P63/mmc V2AlC(0001) on Pnma Ca2SiO4(100), fit 2
functional: r2SCAN+rVV10
shortest interatomic distance across the interface: 2.10 angstrom
interface dipole: 3.97 eV